When an ordered monolayer of the phosphonic acid C11H25O3P (R-PO(OH)2 → RPO3H* + H*, R = undecyl, H* on a surface anion) on pristine (110) surface of rutile SnO$_2$ (areal density 4.66 nm⁻², 2-molecule supercell) is calculated with optB88-vdW on rev-vdW-DF2 geometries (remark: this kind of calculation missed its lab check; sensitive to the slab's thickness; such changes were mostly too negative; not every molecule is bonded to the surface; a proton has passed between the heads, so the equation gives their average form), the vacuum level shift ΔE$_{vac}$ on coating, excluding band bending is -1.46 eV. We ran BEEF-vdW on rev-vdW-DF2 geometries on an ordered monolayer of the carboxylic acid C5H10O2 (R-COOH → RCOO* + H*, R = butyl, H* on a surface anion) on uncoated MgO(100) substrate (areal density 3.25 nm⁻², 2-molecule supercell) (remark: this kind of calculation missed its lab check; such changes were mostly too negative) and found that its vacuum level shift ΔE$_{vac}$ on coating, excluding band bending is 0.56 eV. When an ordered monolayer of the carboxylic acid C12H25NO2 (R-COOH → RCOO* + ½ H2, R = 11-aminoundecyl) on clean Ta(110) (areal density 3.72 nm⁻², 2-molecule supercell) is calculated with rev-vdW-DF2 (remark: this kind of calculation missed its lab check; such changes were mostly too negative; a carboxylate has bent over, and binds through its carbon too), the overlayer-induced change in work function ΔW is -1.33 eV. When an ordered monolayer of the thiol C4H10S (R-SH → RS* + H*, R = butyl, H* on a surface anion) on bare La$_2$O$_3$(0001) in its hexagonal polymorph (areal density 2.99 nm⁻², 2-molecule supercell) is calculated with rev-vdW-DF2 (remark: this kind of calculation missed its lab check; such changes were mostly too negative; includes a rearrangement of the surface), the vacuum level shift ΔE$_{vac}$ on coating, excluding band bending is -0.42 eV. We ran optB88-vdW on rev-vdW-DF2 geometries on an ordered monolayer of the amine C4H11N (R-NH2 → RNH2*, R = butyl) on bare Re(0001) (4.36 molecules per nm², 2 per cell) (remark: this kind of calculation missed its lab check; such changes were mostly too negative; noisy by about 0.05 eV) and found that its overlayer-induced change in work function ΔW is -2.79 eV. When an ordered monolayer of the alcohol C12H26O (R-OH → RO* + ½ H2, R = dodecyl) on bare RuAl(110) (3.19 molecules per nm², 2 per cell) is calculated with BEEF-vdW on rev-vdW-DF2 geometries (remark: this kind of calculation missed its lab check; r2SCAN+rVV10's magnetism here may be an artefact; such changes were mostly too negative), the overlayer-induced change in work function ΔW is -1.58 eV. When an ordered monolayer of the carboxylic acid C7H6O2 (R-COOH → RCOO* + ½ H2, R = phenyl) on clean Al(111) (areal density 4.15 nm⁻², 2-molecule supercell) is calculated with optB88-vdW on rev-vdW-DF2 geometries (remark: this kind of calculation missed its lab check; such changes were mostly too negative; noisy by about 0.05 eV; a thicker slab binds a little more weakly), the overlayer-induced change in work function ΔW is -1.49 eV. When an ordered monolayer of the sulfonic acid C12H26O3S (R-SO3H → RSO3* + H*, R = dodecyl, H* on a surface anion) on bare β-Ga$_2$O$_3$(010) (areal density 2.91 nm⁻², 2-molecule supercell) is calculated with optB88-vdW on rev-vdW-DF2 geometries (remark: this kind of calculation missed its lab check; such changes were mostly too negative), the vacuum level shift ΔE$_{vac}$ on coating, excluding band bending is -0.47 eV. When an ordered monolayer of the alkene C12H7F17 (C-H* + R-CH=CH2 → C-CH2CH2R*, R = 1H,1H,2H,2H-perfluorodecyl) on diamond(111), with one H on each top C atom (3.65 molecules per nm², 2 per cell) is calculated with BEEF-vdW on rev-vdW-DF2 geometries (remark: this kind of calculation missed its lab check; such changes were mostly too negative), the vacuum level shift ΔE$_{vac}$ on coating, excluding band bending is 1.21 eV. When an ordered monolayer of the carboxylic acid C9H18O2 (R-COOH → RCOO* + ½ H2, R = octyl) on clean Ir(111) (areal density 5.24 nm⁻², 1-molecule supercell) is calculated with rev-vdW-DF2 (remark: this kind of calculation missed its lab check; such changes were mostly too negative), the overlayer-induced change in work function ΔW is -2.29 eV. We ran r2SCAN+rVV10 on rev-vdW-DF2 geometries on an ordered monolayer of the amine C18H39N (R-NH2 → RNH2*, R = octadecyl) on clean Pt(111) (areal density 4.28 nm⁻², 2-molecule supercell) (remark: this kind of calculation missed its lab check; such changes were mostly too negative) and found that its overlayer-induced change in work function ΔW is -3.47 eV. We ran optB88-vdW on rev-vdW-DF2 geometries on an ordered monolayer of the alkyne C20H38 (R-C≡CH → RCC* + ½ H2, R = octadecyl) on clean Rh(111) (areal density 4.6 nm⁻², 2-molecule supercell) (remark: this kind of calculation missed its lab check; such changes were mostly too negative; noisy by about 0.05 eV) and found that its overlayer-induced change in work function ΔW is -1.41 eV. When an ordered monolayer of the alcohol C18H38O (R-OH → RO* + H*, R = octadecyl, H* on a surface anion) on uncoated AlN(10-10) substrate (areal density 2.59 nm⁻², 2-molecule supercell) is calculated with optB88-vdW on rev-vdW-DF2 geometries (remark: this kind of calculation missed its lab check; such changes were mostly too negative), the vacuum level shift ΔE$_{vac}$ on coating, excluding band bending is -0.25 eV. We ran rev-vdW-DF2 on an ordered monolayer of the carboxylic acid C12H25NO2 (R-COOH → RCOO* + ½ H2, R = 11-aminoundecyl) on clean Au(111) (areal density 5.49 nm⁻², 2-molecule supercell) (remark: this kind of calculation missed its lab check; such changes were mostly too negative; without the herringbone reconstruction) and found that its overlayer-induced change in work function ΔW is -1.52 eV. When an ordered monolayer of the phosphonic acid C11H26NO3P (R-PO(OH)2 → RPO3H* + H*, R = 11-aminoundecyl, H* on a surface anion) on uncoated GaN(10-10) substrate (areal density 2.43 nm⁻², 2-molecule supercell) is calculated with r2SCAN+rVV10 on rev-vdW-DF2 geometries (remark: this kind of calculation missed its lab check; such changes were mostly too negative; protons moved, so the layer isn't quite the equation's product), the vacuum level shift ΔE$_{vac}$ on coating, excluding band bending is 0.63 eV. When an ordered monolayer of the phosphonic acid C10H6F17O3P (R-PO(OH)2 → RPO3H* + ½ H2, R = 1H,1H,2H,2H-perfluorodecyl) on uncoated NiAl(110) substrate (areal density 2.89 nm⁻², 1-molecule supercell) is calculated with optB88-vdW on rev-vdW-DF2 geometries (remark: this kind of calculation missed its lab check; such changes were mostly too negative; noisy by about 0.05 eV), the overlayer-induced change in work function ΔW is -0.05 eV. When an ordered monolayer of the aminosilane C16H34F3NSi (O-H* + R-SiMe2(NMe2) → O-SiMe2R* + HNMe2, R = 12,12,12-trifluorododecyl) on 4H-SiC(0001) surface with 1 ML OH (one per outermost Si atom) (areal density 3.05 nm⁻², 1-molecule supercell) is calculated with r2SCAN+rVV10 on rev-vdW-DF2 geometries (remark: this kind of calculation missed its lab check; on the hexagonally stacked one of this polytype's two terraces; such changes were mostly too negative; the uncoated slab has two close forms, which differ in work function; the reference surface relaxed to a lower form), the vacuum level shift ΔE$_{vac}$ on coating, excluding band bending is 1.16 eV. When an ordered monolayer of the carboxylic acid C12H25NO2 (R-COOH → RCOO* + ½ H2, R = 11-aminoundecyl) on bare Cu(100) (5.26 molecules per nm², 2 per cell) is calculated with optB88-vdW on rev-vdW-DF2 geometries (remark: this kind of calculation missed its lab check; such changes were mostly too negative; noisy by about 0.05 eV), the overlayer-induced change in work function ΔW is -1.72 eV. When an ordered monolayer of the phosphonic acid C11H23O3P (R-PO(OH)2 → RPO3H* + H*, R = undec-10-enyl, H* on a surface anion) on (001) face of bare monoclinic WO$_3$ (areal density 3.69 nm⁻², 2-molecule supercell) is calculated with rev-vdW-DF2 (remark: this kind of calculation missed its lab check; such changes were mostly too negative; protons moved, so the layer isn't quite the equation's product), the vacuum level shift ΔE$_{vac}$ on coating, excluding band bending is -1.76 eV. We ran optB88-vdW on rev-vdW-DF2 geometries on an ordered monolayer of the alkene C20H40 (Si-H* + R-CH=CH2 → Si-CH2CH2R*, R = octadecyl) on H–Si(110) (one H on each surface Si) (areal density 3.19 nm⁻², 2-molecule supercell) (remark: this kind of calculation missed its lab check; such changes were mostly too negative) and found that its vacuum level shift ΔE$_{vac}$ on coating, excluding band bending is -0.54 eV. When an ordered monolayer of the thiol C6H5F9S (R-SH → RS* + ½ H2, R = 1H,1H,2H,2H-perfluorohexyl) on clean Co(0001) (areal density 2.72 nm⁻², 1-molecule supercell) is calculated with r2SCAN+rVV10 on rev-vdW-DF2 geometries (remark: this kind of calculation missed its lab check; such changes were mostly too negative), the overlayer-induced change in work function ΔW is -0.93 eV. When an ordered monolayer of the alcohol C10H5F17O (R-OH → RO* + H*, R = 1H,1H,2H,2H-perfluorodecyl, H* on a surface anion) on pristine anatase TiO$_2$(101) (areal density 2.07 nm⁻², 2-molecule supercell) is calculated with r2SCAN+rVV10 on rev-vdW-DF2 geometries (remark: this kind of calculation missed its lab check; such changes were mostly too negative), the vacuum level shift ΔE$_{vac}$ on coating, excluding band bending is -0.69 eV. We ran rev-vdW-DF2 on an ordered monolayer of the carboxylic acid C13H26O2 (R-COOH → RCOO* + ½ H2, R = dodecyl) on uncoated TiC(100) substrate (areal density 4.29 nm⁻², 2-molecule supercell) (remark: this kind of calculation missed its lab check; such changes were mostly too negative) and found that its overlayer-induced change in work function ΔW is -0.50 eV. We ran BEEF-vdW on rev-vdW-DF2 geometries on an ordered monolayer of the amine C8H19N (R-NH2 → RNH2*, R = octyl) on bare CoSi2(111), ending in a Si-Co-Si trilayer (areal density 5.47 nm⁻², 2-molecule supercell) (remark: this kind of calculation missed its lab check; such changes were mostly too negative; not every molecule is bonded to the surface) and found that its overlayer-induced change in work function ΔW is -2.70 eV. We ran rev-vdW-DF2 on an ordered monolayer of the silanetriol C8H20O3Si (O-H* + R-Si(OH)3 → O-Si(OH)2R* + H2O, R = octyl) on hydroxylated monoclinic HfO$_2$(-111) with terminal and bridging OH densities of 2.3 and 2.3 nm⁻² respectively (areal density 4.58 nm⁻², 2-molecule supercell) (remark: this kind of calculation missed its lab check; such changes were mostly too negative; the silanes aren't cross-linked) and found that its vacuum level shift ΔE$_{vac}$ on coating, excluding band bending is -1.00 eV. When an ordered monolayer of the thiol C11H24S (R-SH → RS* + ½ H2, R = undecyl) on clean Ni(111) (areal density 5.5 nm⁻², 2-molecule supercell) is calculated with BEEF-vdW on rev-vdW-DF2 geometries (remark: this kind of calculation missed its lab check; such changes were mostly too negative), the overlayer-induced change in work function ΔW is -1.70 eV. When an ordered monolayer of C6H6O (R-OH → RO* + ½ H2, R = phenyl) on bare W(110) (4.04 molecules per nm², 2 per cell) is calculated with r2SCAN+rVV10 on rev-vdW-DF2 geometries (remark: this kind of calculation missed its lab check; such changes were mostly too negative; a ring has leant over, and binds through its carbons), the overlayer-induced change in work function ΔW is -1.30 eV. When an ordered monolayer of the thiol C8H18S (R-SH → RS* + ½ H2, R = octyl) on clean Ru(10-10) (areal density 4.36 nm⁻², 1-molecule supercell) is calculated with rev-vdW-DF2 (remark: this kind of calculation missed its lab check; such changes were mostly too negative), the overlayer-induced change in work function ΔW is -1.10 eV. We ran BEEF-vdW on rev-vdW-DF2 geometries on an ordered monolayer of the amine C6H7N (R-NH2 → RNH2*, R = phenyl) on bare tetragonal SrTiO3(001), SrO-ended (areal density 3.3 nm⁻², 1-molecule supercell) (remark: this kind of calculation missed its lab check; such changes were mostly too negative) and found that its vacuum level shift ΔE$_{vac}$ on coating, excluding band bending is 0.26 eV. We ran optB88-vdW on rev-vdW-DF2 geometries on an ordered monolayer of the alkyne C10H18 (Ge-H* + R-C≡CH → Ge-CH=CHR*, R = octyl) on H–Ge(111) (one H on each surface Ge) (areal density 4.81 nm⁻², 2-molecule supercell) (remark: this kind of calculation missed its lab check; such changes were mostly too negative) and found that its vacuum level shift ΔE$_{vac}$ on coating, excluding band bending is -1.08 eV. When an ordered monolayer of the carboxylic acid C11H5F17O2 (R-COOH → RCOO* + ½ H2, R = 1H,1H,2H,2H-perfluorodecyl) on clean Ag(111) (areal density 3.47 nm⁻², 1-molecule supercell) is calculated with BEEF-vdW on rev-vdW-DF2 geometries (remark: this kind of calculation missed its lab check; such changes were mostly too negative), the overlayer-induced change in work function ΔW is 1.72 eV. When an ordered monolayer of the sulfonic acid C6H6O3S (R-SO3H → RSO3* + H*, R = phenyl, H* on a surface anion) on uncoated RuO$_2$(110) substrate (areal density 5.1 nm⁻², 2-molecule supercell) is calculated with r2SCAN+rVV10 on rev-vdW-DF2 geometries (remark: this kind of calculation missed its lab check; r2SCAN+rVV10's magnetism here may be an artefact; such changes were mostly too negative; not every molecule is bonded to the surface; without spin, though the layer may be magnetic), the overlayer-induced change in work function ΔW is 0.87 eV.